DFT results

Crystal & Case & Method & Remark & ¹⁷O quadrupolar coupling constant C_Q [MHz] \\
\hline
am-InGaZnO$_{4}$ & O atom (bonded to 3 In and 1 Zn; 2.76 Å from the defect) at an O vacancy holding two H (charge 0; as two H on metals; the missing O was bonded to 3 In and 1 Zn; nearest metals In at 2.1 Å, In at 2.3 Å, Zn at 2.3 Å, In at 2.4 Å and Zn at 2.9 Å) & HSE06 on r²SCAN geometries & such values missed their lab check; a learned potential made the glass; includes a lasting rearrangement of the glass & 1.67 \\